Cu (No. 225), In solute atom at the (111) surface, unreconstructed, with the A step (close-packed, with a square microfacet), on the vicinal (557) surface with terraces 12.4 Å wide, one In per 7.6 Å of step, relative to In in place of a top-layer Cu atom in the terrace's middle by DFT-PBEsol (remark: not checked against measurements; sensitive to the k-mesh) -> site energy (in place of a step-edge Cu atom) -0.13 eV, site energy (in place of a top-layer Cu atom at the step's foot) 0.27 eV, site energy (attached to the step as an adatom, with the extra Cu atom at the bulk's energy) 0.04 eV, site energy (as an adatom on the terrace, with the extra Cu atom at the bulk's energy) 0.62 eV
Ga replacing one Sn atom in isolated 1L puckered SnS by dielectric-dependent range-separated hybrid r2SCAN (remark: one charge is never the lowest in HSE06 (negative U); such values missed their lab check) -> transition level above valence band (+1/0) 1.62 eV, transition level below conduction band (+1/0) 1.46 eV, transition level relative to the vacuum level (+1/0) -4.05 eV, transition level above valence band (0/-1) 1.72 eV, transition level below conduction band (0/-1) 1.37 eV, transition level relative to the vacuum level (0/-1) -3.96 eV
I atom loss from gaseous IrI3 to form IrI2 by ωB97M-V//ωB97X-D3(BJ) (remark: not checked against measurements; includes a large, rough spin-orbit shift; a ground state's spin is unsure) -> bond dissociation energy at 0 K 1.20 eV
Cl atom loss from gaseous ReCl$_{2}$ to form ReCl by r2SCAN-D4//ωB97X-D3(BJ) (remark: not checked against measurements; includes a large, rough spin-orbit shift; a ground state's spin is unsure) -> bond dissociation energy at 0 K 4.77 eV
c-BN, vacant N lattice site, charge +3, no free-carrier scattering, 1e20 defects/cm³, 300 K, relaxation-time approximation by HSE06 (partly with r2SCAN force constants) + T-matrix and Boltzmann transport (remark: the same calculation in r2SCAN missed its lab check on dopants that give free carriers; the defect's scattering is probably a little low; a lower structure may have been missed; this charge state may not be the stable one) -> phonon frequency (below which 50% of the heat is carried) 5.1 THz, phonon mean free path (below which 50% of the heat is carried) 570 nm
sublimation 1/2 La2(C4H14NSi2)6(s) → LaC12H42N3Si6(g) (C4H14NSi2 has SMILES C[SiH](C)[N-][SiH](C)C), molecular crystal, space group P-1, 2 formula units per primitive cell by rev-vdW-DF2 (remark: this method missed its lab check on differences between like compounds) -> change in zero-point energy on sublimation -11.0 kJ/mol
gas-phase dissociation BCl3(SMe2) → BCl3 + Me2S by B2GP-PLYP-D3(BJ)//ωB97X-D3(BJ) (remark: not checked against measurements) -> bond dissociation energy at 0 K 0.68 eV
RuP (Pnma) by rev-vdW-DF2 (remark: has imaginary modes) -> shortest P-P distance 2.770 Å, shortest P-Ru distance 2.354 Å, shortest Ru-Ru distance 2.826 Å
acetone adsorbed on α-cristobalite SiO2(101) with 4.9 single silanols per nm², coverage 0.61 per nm², intact by r2SCAN+rVV10 -> deformation energy of the surface 0.29 eV, deformation energy of the adsorbate 0.03 eV, interaction energy of the deformed adsorbate and surface -1.17 eV, nonlocal dispersion term of the adsorption energy -0.22 eV
the gas-phase abstraction SiH3Cl + H → SiH3 + HCl by transition-state theory with Eckart tunneling on CCSD(T)//ωB97X-D3(BJ) (remark: this method's rates of abstraction were about tenfold off measurements; a lower saddle may exist) -> log10 of the rate constant in cm³ molecule⁻¹ s⁻¹ (100 °C, high-pressure limit) -22.4, log10 of the rate constant in cm³ molecule⁻¹ s⁻¹ (200 °C, high-pressure limit) -19.8, log10 of the rate constant in cm³ molecule⁻¹ s⁻¹ (300 °C, high-pressure limit) -18.1, log10 of the rate constant in cm³ molecule⁻¹ s⁻¹ (400 °C, high-pressure limit) -16.9
the reaction Ru(CO)5(g) → Ru(s) + 5 CO(g) by RPBE//rev-vdW-DF2 (remark: this method missed its lab check, putting depositions too far uphill) -> electronic reaction energy 3.18 eV, reaction free energy with each gas at 1 bar (200 °C) 0.25 eV, reaction free energy with each gas at 1 bar (300 °C) -0.30 eV, reaction free energy with each gas at 1 bar (400 °C) -0.85 eV
CF$_{4}$ on Rh(211) by rev-vdW-DF2 (remark: this method missed its lab check on binding energies) -> harmonic free energy of adsorption at 10 Pa (200 °C) 0.87 eV, harmonic free energy of adsorption at 10 Pa (300 °C) 1.07 eV, harmonic free energy of adsorption at 10 Pa (400 °C) 1.27 eV
the gas-phase dissociative ionization e⁻ + GaMe2(tBu) → GaMe2⁺ + tBu + 2 e⁻ by B2GP-PLYP-D3(BJ)//ωB97X-D3(BJ) (remark: not checked against measurements) -> thermochemical threshold energy at 0 K 8.62 eV
amorphous InGaZnO_x (In/Ga/Zn molar ratio 3/1/2), In atom (bonded to 5 O; 3.99 Å from the defect) at an O vacancy (charge +2; the missing O was bonded to 2 In and 2 Zn; nearest metals Zn at 1.9 Å, In at 2.2 Å, In at 2.3 Å, Zn at 2.5 Å and In at 3.6 Å) by DFT (r2SCAN) (remark: not checked against measurements; a learned potential made the glass; without the cell's charged background, about 0.2 eV higher per unit of positive charge; with the core hole its sign may differ) -> initial-state In 1s binding-energy shift (relative to its element's mean in the defect-free film) -0.30 eV, initial-state In 1s binding-energy shift (relative to the same atom without the defect) 0.29 eV
amorphous HfO2, one H2O molecule, at one cell's lowest site, centred 2.21 Å from the nearest atom of the undisturbed glass, closest contact H to O 1.47 Å by r2SCAN on r2SCAN+rVV10 geometries (remark: not checked against measurements; a learned potential made the glass; bonds of the glass change; for the intact gas, which may also react with the glass) -> solution energy (from the free gas, negative if bound) -0.30 eV
OH⁻-induced rupture of the Si–Cl bond of SiCl$_{2}$(OH)-Cl in aqueous media, 3 further explicit waters, etchant at 1 mol/L, associative path by ωB97M-V/SMD//B3LYP-D4 (remark: this method missed its lab check) -> electronic energy of the reactant complex relative to the separated reactants -123.3 kJ/mol, electronic energy of the first transition state relative to the separated reactants (Si-O forms) -73.2 kJ/mol, electronic energy of the intermediate relative to the separated reactants (adduct) -75.0 kJ/mol, electronic energy of the second transition state relative to the separated reactants (Si-Cl breaks and 3 H transfers) -58.5 kJ/mol, electronic energy of the product complex relative to the separated reactants -206.9 kJ/mol
β-Si$_{3}$N$_{4}$(0001) surface terminated with 6.0 OH nm⁻² and 6.0 NH nm⁻², reaction N-H* + hexyne → N-(hexyne·H)* (hexyne = 3-hexyne), 1.50 nm² cell, gas at 10 Pa by transition-state theory on HSE06-D3(BJ)//r2SCAN+rVV10 (remark: r2SCAN+rVV10 missed its lab check on sticking probabilities; a higher saddle may lie on the way; an unconfirmed saddle; the slab has a lower form; with estimated vibrations) -> log10 of the net rate per site in s⁻¹, ignoring competing reactions (150 °C) -37.1, log10 of the net rate per site in s⁻¹, ignoring competing reactions (250 °C) -30.0, log10 of the net rate per site in s⁻¹, ignoring competing reactions (350 °C) -25.2, log10 of the net rate per site in s⁻¹, ignoring competing reactions (450 °C) -21.7
slab of Si(111) whose top-layer atoms are each capped with one H, etch step (*Si)3Si• + Br2(g) → (*Si)3SiBr + Br(g) (the dangling bond taking Br from Br2), 1.15 nm² cell by rev-vdW-DF2//r2SCAN+rVV10 (remark: r2SCAN+rVV10 missed its lab check on barriers; a lower path may exist; no saddle was found; semilocal DFT tends to lower or remove radicals' barriers) -> overall barrier (largest rise from any state to a later one, desorption included) 0.59 eV
gaseous TeH(SiH3)⁺, doublet, cation of: hydrido(silyl)tellurium by ωB97X-D3(BJ) -> zero-point energy 0.860 eV, lowest harmonic wavenumber 132 cm-1, highest harmonic wavenumber 2340 cm-1
amorphous In-Ga-O with In:Ga = 1:2, Ga atom (bonded to 5 O; 2.45 Å from the defect) at interstitial H (charge +1; as a hydroxyl; nearest metals Ga at 2.4 Å, Ga at 2.4 Å, Ga at 2.7 Å, Ga at 2.8 Å and Ga at 3.0 Å) by DFT (r2SCAN) (remark: such values missed their lab check; a learned potential made the glass; includes a lasting rearrangement of the glass; the sign means little, as η is near 1) -> quadrupole coupling C_Q of ⁷¹Ga 10.5 MHz, field-gradient asymmetry η 0.97
transition state for gas-phase ligand exchange between SiHCl3 and AlCl3 to give SiCl4 and AlHCl2, on the singlet surface by ωB97X-D3(BJ) -> Si-H distance (breaking bond) 1.61 Å, Si-H Mayer bond order (breaking bond) 0.55, Al-Cl distance (breaking bond) 2.18 Å, Al-Cl Mayer bond order (breaking bond) 0.81, Si-Cl distance (forming bond) 2.40 Å, Si-Cl Mayer bond order (forming bond) 0.57
amorphous Ga-Zn-O with Ga:Zn = 2:1, O atom (neighbours Ga at 1.82 Å (which has 4 O), Ga at 1.89 Å (3 O), Zn at 1.99 Å (4 O); 2.87 Å from the defect) at an O vacancy holding one H (charge 0; as H on metal; the missing O was bonded to 2 Ga and 1 Zn; nearest metals Ga at 1.8 Å, Ga at 2.1 Å, Zn at 2.4 Å, Ga at 3.6 Å and Ga at 3.6 Å) by HSE06 on r2SCAN geometries (remark: not checked against measurements; a learned potential made the glass; it may ionize in a larger cell; this form is never the stable one in HSE06) -> isotropic ¹⁷O hyperfine coupling -129 MHz, principal ¹⁷O hyperfine value (smallest in size) -121 MHz, principal ¹⁷O hyperfine value (middle in size) -121 MHz, principal ¹⁷O hyperfine value (largest in size) -144 MHz
hydroxylated wurtzite ZnO(0001), with 5.6 bridging OH per nm², surface Zn atom (bonded to 3 O, and to N of the adsorbate; 0.7 Å below the adsorbate-free surface's top heavy atom) beside the adsorbed product of the step O-H* + Hf(NMe2)4 → O-Hf(NMe2)3* + HNMe2, coverage 0.92 per nm² by PBEsol ΔSCF on r2SCAN+rVV10 geometries (remark: its lab check passed, but had no case like this; the slab has an unscreened polarization field; the slab's own field lowers the top's lines by roughly 0.2 eV against the substrate's; the product may have lower forms) -> core-level Zn 2p3/2 binding-energy shift (relative to the substrate's own line) -0.08 eV
Cl⁻ + CFBrI⁺ ion-pair channel of gas-phase CFClBrI under electron impact by PBE0-D3(BJ)//ωB97X-D3(BJ) (remark: not checked against measurements) -> thermochemical threshold energy at 0 K 7.39 eV